DFT results

MgO (Fm-3m, #225), F-vacancy pair (FO–VMg), charge +2, spin 3/2, about C2v symmetry, nucleus: F with 5 Mg at 2.09 to 2.18 Å, part of the defect, 3.05 Å from the atom with the most spin by r²SCAN on HSE06 geometries (remark: HSE06, which gave the structure, may spread the hole too far; in a test radical the isotropic part was over 25% off the all-electron value) → ¹⁹F isotropic hfc constant -4.29 MHz, anisotropic hf coupling A_aniso of ¹⁹F (A∥ = A_iso + 2A_aniso) -1.15 MHz
HfSiO4 (I41/amd, #141), F-P pair (FO–PSi), charge -1, spin 1/2, about C1 symmetry, nucleus: F with 2 Hf at 2.06 to 2.21 Å and 1 O at 2.36 Å, part of the defect, 2.65 Å from the atom with the most spin by r²SCAN on HSE06 geometries (remark: this charge is never the stable one; in a test radical the isotropic part was over 25% off the all-electron value) → ¹⁹F isotropic hfc constant 200 MHz, anisotropic hf coupling A_aniso of ¹⁹F (A∥ = A_iso + 2A_aniso) 19.5 MHz